First-principles data

1. Zn₁₂Pt₇ in #55: optB88-vdW//rev-vdW-DF2 (remark: not checked against measurements) ΔH_f(298 K), harmonic approximation -0.484 eV atom⁻¹
2. D022 titanium trialuminide in #139: r2SCAN+rVV10//rev-vdW-DF2 ΔH_f(298 K), harmonic approximation -0.437 eV atom⁻¹
3. Ni₂H in #164: rev-vdW-DF2 (remark: not checked against measurements) enthalpy of formation at 298 K from solid Ni and H₂ gas at 1 bar (harmonic approximation) -0.005 eV atom⁻¹
4. CrB-type vanadium monoboride in #63: RPBE//rev-vdW-DF2 (remark: not checked against measurements) ΔH_f(298 K), harmonic approximation -0.847 eV atom⁻¹